DFT results

With RPBE, we obtain for MnCuO2 (space group C2/m, #12) (remark: in its own antiferromagnetic order) a net magnetization of 0.00 μ_B/atom. Calculations on CuSO4·5H2O (space group P-1, #2) with DFT-PBEsol yield a spin magnetic moment of Cu of 0.68 Bohr magnetons.